DFT results

Al(Me-amd)(C2H5)2 adsorbed on Al/Ir-terminated IrAl(110), Me-amd: N,N'-dimethylacetamidinate
functional: detailed balance with unit sticking on rev-vdW-DF2
remark: this method missed its lab check on binding energies
log10(k_d/s⁻¹) for desorption at 200 °C: -0.1